Simulation summary

1. (101) ZnF₂, reaction Zn* + F* + CH4(g) → Zn(CH3)* + HF(g) at a top Zn atom (originally bonded to 5 F), surface area of 1.32 nm² per cell: RPBE//r²SCAN+rVV10 (remark: not checked against measurements) reaction energy of the ligand's uptake 1.83 eV
2. GaN(0001) with F:Ga(top) = 3:4, reaction Ga(NMe2)2* + F* + HNMe2(g) → Ga(NMe2)3* + HF(g) at a top Ga atom (originally bonded to 3 N and 3 F), surface area of 1.40 nm² per cell: HSE06-D3(BJ)//r²SCAN+rVV10 (remark: not checked against measurements; a state may be metastable; includes a rearrangement of the surface; the polar slab has an unscreened field) reaction energy of the ligand's uptake 1.56 eV
3. GaF₃(01-12) surface at a six-coordinate site, reaction Ga(C2H5)2* + F* + Zn(C2H5)2(g) → Ga(C2H5)3* + ZnF(C2H5)(g) at a top Ga atom (originally bonded to 6 F), surface area of 2.01 nm² per cell: ωB97M-V//r²SCAN+rVV10 (remark: not checked against measurements; a state may be metastable) reaction energy of the ligand's uptake -0.10 eV
4. ZrO₂(-111) (monoclinic, fluorinated surface, 18.0 F/nm²), reaction ZrBr2* + F* + SiBr4(g) → ZrBr3* + SiFBr3(g) at a top Zr atom (originally bonded to 6 F; already out on the surface, 6.4 Å from its lattice site), 1.33 nm² cell of a rebuilt version of the surface: rev-vdW-DF2//r²SCAN+rVV10 (remark: not checked against measurements; the surface has many rebuilt forms, and lower ones may exist; the surface is metastable, as it has a lower form) reaction energy of the ligand's uptake -0.22 eV
5. fluorinated rutile SnO2(110), with 9.3 F per nm², reaction Sn(Me2amd)2* + F* + H(Me2amd)(g) → Sn(Me2amd)3* + HF(g) (Me2amd = N,N'-dimethylacetamidinate) at a top Sn atom (originally bonded to 5 O and 1 F), 1.29 nm² cell: HSE06-D3(BJ)//r²SCAN+rVV10 (remark: not checked against measurements; a state may be metastable; crowded by its periodic images; sensitive to the slab's thickness) reaction energy of the ligand's uptake 1.80 eV
6. chlorinated monoclinic HfO2(-111), with 9.2 Cl per nm², reaction Hf* + Cl* + H2O(g) → Hf(OH)* + HCl(g) at a top Hf atom (originally bonded to 4 O and 3 Cl), 1.31 nm² cell: r²SCAN+rVV10 (remark: not checked against measurements; a state may be metastable; includes the strain of a crowded layer; may include a rearrangement of the surface) reaction energy of the ligand's uptake -1.08 eV
7. β-PbF2(111), reaction Pb(Me2amd)* + F* + H(Me2amd)(g) → Pb(Me2amd)2* + HF(g) (Me2amd = N,N'-dimethylacetamidinate) at a top Pb atom (originally bonded to 7 F), 1.35 nm² cell: RPBE//r²SCAN+rVV10 (remark: not checked against measurements; may include a rearrangement of the surface) reaction energy of the ligand's uptake 1.52 eV
8. α-AlF3(01-12) with one added AlF3 unit, reaction Al(dmae)2* + F* + Hdmae(g) → Al(dmae)3* + HF(g) (dmae = 2-dimethylaminoethoxide) at the added Al atom (originally bonded to 5 F), 1.92 nm² cell: RPBE//r²SCAN+rVV10 (remark: not checked against measurements) reaction energy of the ligand's uptake 0.72 eV
9. ScF₃(100) surface at a six-coordinate site, reaction Sc* + F* + SiI4(g) → ScI* + SiFI3(g) at a top Sc atom (originally bonded to 6 F), surface area of 1.62 nm² per cell: r²SCAN+rVV10 (remark: not checked against measurements) reaction energy of the ligand's uptake -0.58 eV
10. bare anatase TiO₂(101), reaction Ti(CH3COO)3* + CH3COOH(g) → Ti(CH3COO)4* + H* (on O) at a top Ti atom (originally bonded to 5 O), surface area of 1.55 nm² per cell: RPBE//r²SCAN+rVV10 (remark: not checked against measurements; a state may be metastable; the last uptake includes an O atom's return to its site) reaction energy of the ligand's uptake -0.57 eV
11. (-111) HfF₄, reaction HfH2* + F* + SiH4(g) → HfH3* + SiH3F(g) at a top Hf atom (originally bonded to 6 F), surface area of 1.78 nm² per cell: ωB97M-V//r²SCAN+rVV10 (remark: not checked against measurements) reaction energy of the ligand's uptake 0.88 eV
12. CoCl2(10-14), reaction Co(dmae)* + Cl* + Hdmae(g) → Co(dmae)2* + HCl(g) (dmae = 2-dimethylaminoethoxide) at a top Co atom (originally bonded to 5 Cl), 1.49 nm² cell: r²SCAN+rVV10 (remark: not checked against measurements) reaction energy of the ligand's uptake -0.28 eV
13. (10-10) LaCl₃, reaction La(N2H4)* + N2H4(g) → La(N2H4)2* at a top La atom (originally bonded to 8 Cl), surface area of 1.96 nm² per cell: rev-vdW-DF2//r²SCAN+rVV10 (remark: not checked against measurements; a state may be metastable) reaction energy of the ligand's uptake -0.73 eV
14. (111) CdF₂, reaction CdI* + F* + SiI4(g) → CdI2* + SiFI3(g) at a top Cd atom (originally bonded to 7 F), surface area of 1.50 nm² per cell: RPBE//r²SCAN+rVV10 (remark: not checked against measurements; a state may be metastable) reaction energy of the ligand's uptake -1.18 eV
15. AgCl(100), reaction Ag* + pyridine(g) → Ag(py)* (py = pyridine) at a top Ag atom (originally bonded to 4 Cl), 1.81 nm² cell: ωB97M-V//r²SCAN+rVV10 (remark: not checked against measurements; the whole slab distorted, so it may not be the real surface) reaction energy of the ligand's uptake -0.87 eV
16. β-ZrF₄(100) + 1 ZrF₄ unit, reaction Zr(NH2)* + F* + NH3(g) → Zr(NH2)2* + HF(g) at the added Zr atom (originally bonded to 6 F), surface area of 1.54 nm² per cell: ωB97M-V//r²SCAN+rVV10 (remark: not checked against measurements; a state may be metastable) reaction energy of the ligand's uptake 0.74 eV